Crystal & Symmetry & System & Theory & Result \\
\hline
Ir2Si3 & P63/mmc & - & PET-OMat-S (machine-learned potential) & modulus of rigidity (Hill average) 56.70 GPa; isotropic Young's modulus in the Voigt–Reuss–Hill (VRH) scheme 154.5 GPa; c11 234.8 GPa; c12 182.6 GPa; c13 116.8 GPa; c33 390.2 GPa \\
MgAgCl3 & P-31m & +1.2% biaxial strain in the (11-20) plane & r2SCAN & lowest zone-center optical phonon frequency (negative if imaginary) 23.72 1/cm; average high-frequency dielectric constant 3.175; mean long-wavelength refractive index 1.782 \\
HfVSi2O7 & C2 & - & PBEsol+SOC & net magnetic moment μ 0.27 μB per atom \\
Mg₄PdAl & I422 & - & PET-OMat-S (machine-learned potential) & bulk modulus K 57 GPa \\